DFT results

Compound	Theory	Shortest distance to an Cu atom at the transition state of the lowest-barrier hop [Å]	Adatom height at the transition state of the easiest hop, relative to the clean surface's outermost atom [Å]	Bader partial charge at the lowest-barrier hop's transition state [e]	abs(μ_spin) on the adatom (Hirshfeld, easiest-hop saddle) [μ_B]
single Ti adatom on 3% biaxially tensile-strained Cu(110)	r2SCAN+rVV10	2.42	1.19	1.05	1.65